First-principles data

Formula & Space group & System & Theory & avg. Bader charge (2 O sites, 3.1 Å from defect center) [e] & QTAIM charge of a single O atom 3.3 Å away from the defect centre [e] & avg. Bader charge (2 O sites, 3.7 Å from defect center) [e] & QTAIM charge of a single O atom 4.0 Å away from the defect centre [e] & QTAIM charge of a single O atom 4.3 Å away from the defect centre [e] & QTAIM charge of a single Si atom 4.7 Å away from the defect centre [e] \\
\hline
α-quartz SiO$_{2}$ & P3$_{2}$21 & carbon on the oxygen site paired with carbon on the oxygen site, net charge 0 e & r2SCAN & -1.62 & -1.62 & -1.62 & -1.62 & -1.61 & 3.23 \\